Calculated properties

Compound & Space group & Method & Result \\
\hline
monoclinic Zn$_{7}$Pt$_{4}$La$_{3}$ & C2/m & r²SCAN & intensity reflection coefficient at 450 nm 47 %; intensity reflection coefficient at 550 nm 60 %; intensity reflection coefficient at 633 nm 63 %; intensity reflection coefficient at 650 nm 64 % \\
cubic Pd$_{2}$Tl$_{2}$O$_{7}$ & Fd$\bar{3}$m & r²SCAN & 2p-projected electron count per O site in the occupied bands 4.8; centroid of the occupied O 2p PDOS (E$_{VBM}$ = 0) -2.96 eV \\